[DFT (PBEsol)] C (Fd-3m), strained along the (110) plane normal, no lateral cell relaxation (remark: not checked against measurements; in r2SCAN an instability sets in before the peak): σ_ideal (uniaxial strain, first true-stress peak) = 119.1 GPa, nominal tensile strain at the stress maximum = 24 %